{"formula": "delafossite RhAgO2", "sg": "R-3m", "case": "O_i", "xc": "r2SCAN with HSE06 band edges", "number of unpaired spins in charge state 0": 0.00, "number of unpaired spins in charge state -1": 1}
{"formula": "AgGaGeS4 (silver gallium germanium sulfide)", "sg": "I-4", "case": "Ga_Ge", "xc": "r2SCAN with HSE06 band edges", "remark": "further charges may be stable", "number of unpaired spins in charge state 0": 1, "number of unpaired spins in charge state -1": 0.00}
{"formula": "Zn2SrSb2", "sg": "P-3m1", "case": "Zn_i", "xc": "r2SCAN+rVV10 with HSE06 band edges", "remark": "further charges may be stable", "number of unpaired spins in charge state +1": 1, "number of unpaired spins in charge state 0": 0.00}
{"formula": "ScSb3Te6", "sg": "R-3m", "case": "Mn_Sc", "xc": "r2SCAN+rVV10 with HSE06 band edges", "remark": "further charges may be stable", "number of unpaired spins in charge state -1": 5}